r2SCAN ΔSCF on r2SCAN+rVV10 geometries predicts that a surface Cu atom (bonded to H and 9 Cu, and to Si of the adsorbate; 0.1 Å above the adsorbate-free surface's top heavy atom; one of 2 alike) beside intact adsorbed SiH2Cl2 on bare Cu(111) (coverage 1.14 per nm²) (remark: its lab check passed, but had no case like this) has an EB(Cu 2p3/2) (EF = 0, calibrated to one experimental line) of 933.42 eV, a binding energy offset of the copper 2p3/2 photoemission peak from the substrate's own peak of 0.62 eV, a Cu 2p3/2 core-level shift excluding final-state screening, relative to the same line of the substrate of 0.86 eV and a final-state contribution to the Cu 2p3/2 core-level shift relative to the substrate peak of -0.24 eV.